Simulation summary

ZrFe5 in F-43m / MACE-MPA-0 (machine-learned potential) / isotropic Poisson ratio (VRH) 0.318 / polycrystalline longitudinal sound velocity 5.769 km/s / polycrystalline transverse sound velocity 2.980 km/s / θ_D from the mean sound velocity 416.9 K
Ba2AlAsO6 in Fm-3m / DFT-PBEsol / isotropic Poisson ratio (VRH) 0.237 / polycrystalline longitudinal sound velocity 6.760 km/s / polycrystalline transverse sound velocity 3.966 km/s / θ_D from the mean sound velocity 576.9 K
Ba2TiPtO6 in Fm-3m / DFT-PBEsol / isotropic Poisson ratio (VRH) 0.274 / polycrystalline longitudinal sound velocity 6.200 km/s / polycrystalline transverse sound velocity 3.457 km/s / θ_D from the mean sound velocity 492.1 K
Mg3NF3 in Pm-3m / DFT-PBEsol / isotropic Poisson ratio (VRH) 0.199 / polycrystalline longitudinal sound velocity 8.503 km/s / polycrystalline transverse sound velocity 5.214 km/s / θ_D from the mean sound velocity 778.5 K